Compound & Symmetry & Case & Functional & Remark & Result \\
\hline
Si & - & Se_Si–Au_Si pair, energetically preferred configuration in each charge state & DFT (r2SCAN) & - & relaxation volume (charge -1, Fermi level at the valence band top) 8.1 Å³; relaxation volume (charge -1, Fermi level at the conduction band bottom) 10.9 Å³; slope of the formation energy with tensile biaxial strain in the (001) plane (charge -1, Fermi level at the valence band top) -62 meV/%; slope of the formation energy with tensile strain under uniaxial stress along [110] (charge -1, Fermi level at the valence band top, minimum over orientations) -33 meV/%; slope of the formation energy with tensile strain under uniaxial stress along [110] (charge -1, Fermi level at the valence band top, maximum over orientations) -25 meV/% \\
wurtzite GaN & P63mc & Ca on Ga's site next to interstitial H, in its lowest form at each charge & hybrid DFT (HSE06) & not checked against measurements & relaxation volume (charge 0) 13.0 Å³; slope of the formation energy with tensile biaxial strain in the (001) plane (charge 0) -275 meV/%; slope of the formation energy with tensile strain under uniaxial stress along [100] (charge 0, minimum over orientations) -101 meV/%; slope of the formation energy with tensile strain under uniaxial stress along [100] (charge 0, maximum over orientations) -89 meV/% \\
wurtzite BeO & P63mc & interstitial W, in the lowest form on its migration path & DFT (PBEsol) & a rival form or path lies close; not checked against measurements & relaxation volume (charge +2, Fermi level at the valence band top) 22.1 Å³; relaxation volume (charge +2, Fermi level at the conduction band bottom) 37.5 Å³ \\
hafnon (HfSiO4) & - & N_O–Al_Si pair, energetically preferred configuration in each charge state & DFT (r2SCAN) & not checked against measurements & relaxation volume (charge +3, Fermi level at the valence band top) 7.5 Å³; relaxation volume (charge +3, Fermi level at the conduction band bottom) 19.4 Å³ \\